Computed values

Al8Mo3 (space group C2/m) by r²SCAN + SOC (remark: The undoped crystal's own electrons and holes change the coefficient by 10 μV/K or more up to 10²⁰ per cm³ at 300 K, up to 10²¹ at 600 K and up to 10²¹ at 900 K, and the second set's often at heavier doping and lower temperature too. Those values, of which some even have their sign reversed, hang on the overlap, and on giving electrons and holes the same relaxation time. HSE06 gives these bands a gap of 0.18 eV) -> undoped Seebeck coefficient (third, 300 K) 7 μV/K, undoped Seebeck coefficient (third, 600 K) -9 μV/K, undoped Seebeck coefficient (third, 900 K) -24 μV/K
KBO2 (space group R-3c) by r²SCAN -> rms displacement along one axis at 0 K (K) 0.060 Å, rms displacement along one axis at 0 K (B) 0.059 Å, rms displacement along one axis at 0 K (O) 0.067 Å
scandium orthoniobate (space group Pnc2), at T = 300 K by r²SCAN -> lattice thermal conductivity within one 100 nm grain (a) 5.9 W/(m K), lattice thermal conductivity within one 100 nm grain (b) 5.6 W/(m K), lattice thermal conductivity within one 100 nm grain (c) 4.4 W/(m K)
GdO4Ru (space group P-1), at T = 600 K by r²SCAN -> lattice thermal conductivity within one 100 nm grain (a) 1.9 W/(m K), lattice thermal conductivity within one 100 nm grain (b) 2.3 W/(m K), lattice thermal conductivity within one 100 nm grain (c) 1.3 W/(m K)
SC16 gallium monoarsenide (space group Pa-3) by r²SCAN -> mean linear thermal expansion (1000 K) 9.4 ppm/K, mean linear thermal expansion (1300 K) 9.4 ppm/K
Ba4MnO12Sn3 (space group Im-3m), at T = 600 K by r²SCAN+U -> frequency below which heat is carried (50%) 66 cm-1, frequency below which heat is carried (90%) 230 cm-1
BN2Ti4 (space group Cmcm) by r²SCAN -> nearest neighbours (Ti–N) 2.05 Å, nearest neighbours (Ti–B) 2.23 Å
BaH2TeO2F4 (space group Pmn21) by r²SCAN -> mean longitudinal polar phonon 46 meV
CoMnO6Te (space group P42nm), at T = 600 K by r²SCAN+U -> frequency below which heat is carried (50%) 92 cm-1, frequency below which heat is carried (90%) 192 cm-1
ordered CuIn0.5Al0.5SeS (space group C2), valence-band holes by r²SCAN + SOC (remark: The undoped crystal's own electrons and holes change the coefficient by 10 μV/K or more up to 10¹⁸ per cm³ at 900 K, and the second set's often at heavier doping and lower temperature too. Those values hang on the gap, and on giving electrons and holes the same relaxation time. r2SCAN usually makes a gap too narrow. HSE06 gives these bands a gap of 1.71 eV) -> Seebeck coefficient at 600 K (doping 1e+18 per cm³) 742 μV/K, Seebeck coefficient at 600 K (doping 1e+19 per cm³) 544 μV/K, Seebeck coefficient at 600 K (doping 1e+20 per cm³) 348 μV/K, Seebeck coefficient at 600 K (doping 1e+21 per cm³) 167 μV/K
AlAs3In2 (space group I-4m2), n-type carriers by r²SCAN + SOC -> highest power factor over relaxation time (with a coefficient of at least 100 microvolt per K, 900 K) 5.0 ×10¹⁰ W/(m K² s)
AlBa2O6Ru (space group Fm-3m) by r²SCAN and HSE06 -> strongest infrared line 272 cm-1, strongest infrared line's intensity 10074 km/mol, total infrared intensity 13008 km/mol, highest polar longitudinal frequency 675 cm-1
Eu5O12Ru2 (space group C2/m) by PBEsol+U (remark: without LO-TO splitting) -> highest zone-center phonon 704 cm-1
ordered ZnTe0.5Se0.5 (space group I-42d) by r²SCAN+rVV10 -> mean on site force constant (Zn) 94 N/m, mean on site force constant (Te) 134 N/m, mean on site force constant (Se) 136 N/m
LiMnO4·3H2O (space group P63mc), n-type carriers by HSE06 + SOC (remark: The electrons are so heavy that they may hop rather than move in bands, which the calculation assumes) -> highest power factor over relaxation time (300 K) 11 ×10¹⁰ W/(m K² s), highest power factor over relaxation time (600 K) 11 ×10¹⁰ W/(m K² s), highest power factor over relaxation time (900 K) 8.8 ×10¹⁰ W/(m K² s)
LaYO3 (space group P21/m), electrons by r²SCAN + SOC -> Seebeck coefficient at 900 K (doping 1e+18 per cm³) -584 μV/K, Seebeck coefficient at 900 K (doping 1e+19 per cm³) -387 μV/K, Seebeck coefficient at 900 K (doping 1e+20 per cm³) -198 μV/K, Seebeck coefficient at 900 K (doping 1e+21 per cm³) -58 μV/K